Computed values

When BaMg₂AgZn (space group I4mm) is calculated with PET-OMat-S (machine-learned potential), the elastic constant C44 is 19.28 GPa and the Poisson's ratio (Hill average) is 0.340.
When YPd2Sn (space group Fm-3m) is calculated with PBEsol+SOC, the density of states within about 0.2 eV of the Fermi level is 0.522 states/eV per atom and the mean Fermi velocity is 5.101 10⁵ m/s.
We ran DFT (r2SCAN) on SrCaAg2Au2Si4 (space group C222) and found that its formation energy is -0.42 eV/atom.
When ScAlN2 (space group P3m1) is calculated with DFT (LDA) (remark: doubtful), the hole mass (harmonic mean over directions) is 2.217 m_e.
We ran DFT (LDA) on Cd₂SrO₃ (space group P3̄m1) and found that its volume is 13.5 Å³/atom.
When Ta₄Ni₃ (space group P6/mmm) is calculated with hybrid DFT (HSE06), the elastic constant C33 is 426.9 GPa, the elastic constant C44 is 98.50 GPa, the highest zone-centre vibration of the computed cell is 330.0 cm⁻¹, the Poisson's ratio (Hill average) is 0.261, the longitudinal speed of sound in a polycrystal is 5.220 km/s and the transverse speed of sound in a polycrystal is 2.969 km/s.
When InGaSe2I2 (space group Cm) is calculated with r2SCAN+D3(BJ), the mean electron effective mass is 0.36 m_e.
When RuRh₃ (space group P4/mmm) is calculated with DFT (PBEsol), the elastic constant C13 is 210.0 GPa, the elastic constant C33 is 500.4 GPa, the elastic constant C44 is 224.4 GPa, the Drude plasma energy (mean over directions) is 8.935 eV, the Drude plasma energy (in the basal plane) is 9.175 eV and the Drude plasma energy (along c) is 8.435 eV.
We ran DFT (LDA) on V₄Mo (space group R3̄m) (at 16 gigapascals) and found that its calculated band gap is 0.00 eV.
When Sr₂WCO₆ (space group P1̄) is calculated with HISS, the elastic Debye temperature is 435.0 K.
We ran DFT (PBEsol) on ordered Mg₀.₅Zn₀.₂₅Cd₀.₂₅Se (space group I4̄) and found that its lowest optical phonon at the zone centre (negative if imaginary) is 58.23 cm⁻¹, its mean electronic relative permittivity is 5.922, its long-wavelength refractive index (mean over directions) is 2.433 and its birefringence (extraordinary less ordinary index) is 0.012.
We ran DFT (r2SCAN) on Mg2PbSiSb4 (space group I-4) (+1.6% biaxial strain in the (001) plane, other dimensions held) and found that its lowest optical phonon at the zone centre (negative if imaginary) is 46.34 cm⁻¹.